Calculated properties

When Cu5Ni4Co (100) [C2/m] (film 12.4 angstroms in thickness) is calculated with DFT-PBEsol, the average nearest-neighbour interatomic distance is 2.414 angstrom, the slab thickness d between the centres of the outermost atoms is 11.11 angstrom and the minimum distance between any two atoms is 2.320 angstrom.
We ran hybrid DFT (HSE06) on InAlPt2Ta2 [P-4m2] and found that its atomic volume is 19.1 Å3/atom.
When a neutral vacancy on the cadmium sublattice (next to 4 Se) in Cd4SSe3 [Amm2] (supercell size: 32 atoms) is calculated with r²SCANh, the calculated largest gap near EF is 1.139 eV, the calculated energy separation between the highest filled and lowest empty states is 0.000 eV, the cell spin magnetic moment is 2 μB and the highest spin magnetic moment among all atomic sites is 0.311 μB.
We ran HSEsol on the (110) face of perite (BiPbO2Cl) (film 5.1 angstroms in thickness) and found that its electron affinity is 2.20 eV.
We ran PET-OMat-S (machine-learned potential) on Ga3In2As3Sb2 (010) [Cm] (film 8.5 angstroms in thickness) and found that its surface formation energy is 0.42 J/m^2.
When the (11-20) surface of VNiGa [P-6m2] (8.1 Å film) is calculated with HSE03, the vacuum work function is 4.67 eV.
We ran hybrid DFT (HSE06) on Cu2Ni7 (11-20) [P-31m] (film 6.4 angstroms in thickness) (remark: doubtful: the cells may be in different spin or electronic states, so their differences needn't come from the stated change) and found that its D(E) averaged from about 0.2 eV below to about 0.2 eV above EF is 0.252 states/eV per atom, its near-EF spin polarization is -22.56 % and its highest spin magnetic moment among all atomic sites is 0.985 μB.
We ran DFT (r2SCAN) on a titanium substitutional on zirconium in AuNi2Zr2 [P4/mbm] (1/12 substitution) and found that its unit-cell parameter a is 6.988 angstrom, its lattice parameter c is 3.289 angstrom, its mean dopant-site bond length (CN = 6) is 2.554 angstrom and its relative change in volume per atom is -1.124 %.
We ran DFT (r2SCAN) on a neutral native germanium interstitial in Ti2Hf3Ge3 [P63/mcm] (32-atom simulation cell, with respect to the elemental phases) and found that its E_form is 0.45 eV.
We ran DFT-PBEsol on NiCo2Hf3Si3 [P3m1] and found that its D(E) averaged from about 0.2 eV below to about 0.2 eV above EF is 0.349 states/eV per atom, its Hill-averaged shear modulus GH is 68.22 GPa, its isotropic Young's modulus in the Voigt–Reuss–Hill (VRH) scheme is 178.3 GPa, its elastic modulus C11 is 235.3 GPa, its elastic modulus C12 is 112.9 GPa and its elastic modulus C13 is 118.8 GPa.
When hexagonal tantalum disilicide (11-20) (film 3.2 angstroms in thickness) is calculated with HSEsol (remark: doubtful: it includes the strain energy of another functional's geometry), the surface formation energy is 2.40 J/m^2.
We ran DFT (r2SCAN) on Fe substituting for Pt in Rb2PtTe2 [C2/m] (1 in 7) (remark: doubtful: the run may have ended in a false, metastable or unconverged electronic or spin state) and found that its cell spin magnetic moment is 2 μB and its highest spin magnetic moment among all atomic sites is 2.248 μB.
We ran DFT (LDA) on CoRh (100) [I41/amd] (film 5.4 angstroms in thickness) and found that its D(E) averaged from about 0.2 eV below to about 0.2 eV above EF is 2.162 states/eV per atom, its near-EF spin polarization is -26.49 % and its highest spin magnetic moment among all atomic sites is 1.778 μB.
When GaIr4Y4 [C2/m] is calculated with r²SCAN+SOC, the D(E) averaged from about 0.4 eV below to about 0.4 eV above EF is 0.562 states/eV per atom.
We ran HISS+SOC on Pb2SeTe (100) [I41/amd] (film 15.7 angstroms in thickness) and found that its VBM depth below vacuum is 4.77 eV.
When Pb substituting for Ga in alpha-AgGaO2 [R-3m] (1 in 13) is calculated with PET-OMat-S (machine-learned potential), the ΔE_sub is 3.35 eV.